According to vdW-DF3-opt2, the (100) surface plane of Cd2S5Zn3 in C2, no. 5 (film thickness 17.6 Å) has an IP of 5.84 eV.